Pt [Fm-3m], As on Pt's site at the intrinsic stacking fault on (111) | RPBE on r²SCAN geometries (remark: not checked against measurements; a lower structure may be missing) | E_seg at the site nearest the fault plane, negative for binding: -0.159 eV
elemental silicon [Fd-3m, no. 227], V substituting for Si at an extrinsic stacking fault (ESF) on (111), q = +1 | r²SCAN (remark: not checked against measurements; an electronic state is unsure; the charge may not stay on the guest; the cell has no gap, so the charge may not stay on the guest) | E_seg at the site nearest the fault plane, negative for binding: 0.031 eV | E_seg at the most stable site near the fault, negative for binding: 0.006 eV
substitutional S at the Si site 0.4 Å below the Sc-terminated ScSi(010) surface, lattice constants c < a < b, S shifts off the site in the relaxed structure | rev-vdW-DF2 (remark: this method missed its lab check on pure metals; reference state: run without spin, though it may be magnetic) | segregation energy relative to the equivalent site 5.4 Å below the surface (negative if this site is favored): -1.17 eV
carborundum [F-43m, no. 216], O_Si at the (111) intrinsic stacking fault, q = 0 | PBEsol on rescaled r²SCAN geometries (VASP) (remark: not checked against measurements) | E_seg at the site nearest the fault plane, negative for binding: -0.029 eV
Co/Si-terminated CoSi(100) with one Co atom 3.0 Å below the surface replaced by Rh | BEEF-vdW on rescaled rev-vdW-DF2 geometries (remark: the same calculation in rev-vdW-DF2 missed its lab check on pure metals) | segregation energy relative to the equivalent site 4.3 Å below the surface (negative if this site is favored): -0.07 eV
Br-substituted hexagonal MoSi2(10-11) (one Mo site, 1.2 Å below the Si-terminated surface), structural relaxation displaces bromine from the site | rev-vdW-DF2 (remark: this method missed its lab check on pure metals; metastable, as the impurity lies lower away from the site; reference state: a host atom moved far off its site) | segregation energy relative to the equivalent site 4.6 Å below the surface (negative if this site is favored): -4.70 eV
hafnium metal [P63/mmc, no. 194], substitutional Al solute on the Hf site at the (0001) deformation fault (I2) | r²SCAN (remark: not checked against measurements) | E_seg at the site nearest the fault plane, negative for binding: -0.222 eV
Ti [P63/mmc], Se on Ti's site at the top of the slip by 1/3[-12-10] on (10-10) | RPBE on r²SCAN geometries (remark: not checked against measurements) | E_seg at the site nearest the fault plane, negative for binding: 0.136 eV | E_seg at the most stable site near the fault, negative for binding: -0.583 eV
IrAl [Pm-3m, no. 221], Ni substituting for Ir at the (110) antiphase boundary, displacement vector 1/2[1-11], after lateral displacement from the ideal structure | RPBE on r²SCAN geometries (remark: not checked against measurements; the reference site may not be converged) | E_seg at the site nearest the fault plane, negative for binding: -0.294 eV
zirconium [P63/mmc, no. 194], substitutional Mo solute on the Zr site at the (0001) deformation fault (I2) | r²SCAN (remark: not checked against measurements; a lower structure may be missing) | E_seg at the site nearest the fault plane, negative for binding: -0.117 eV | E_seg at the most stable site near the fault, negative for binding: -0.173 eV
boron monophosphide [F-43m, no. 216], substitutional Ga solute on the B site at a coherent (111) twin boundary, rotation-type twin, total supercell charge 0 | HSE06 on r²SCAN geometries (VASP) (remark: not checked against measurements) | E_seg at the site nearest the fault plane, negative for binding: -0.117 eV
metallic silver [Fm-3m, no. 225], substitutional Hf solute on the Ag site at a coherent (111) twin boundary | RPBE on rescaled r²SCAN geometries (VASP) (remark: not checked against measurements) | E_seg at the site nearest the fault plane, negative for binding: 0.017 eV | E_seg at the most stable site near the fault, negative for binding: -0.003 eV